DFT results

We ran r²SCAN+SOC on the (100) Ti₂Se surface [C2/m] (thickness t = 6.9 Å) and found that its vacuum work function is 4.04 eV.

We ran HISS on BaAgPdZn2 [F222] and found that its calculated electronic band gap is 0.00 eV.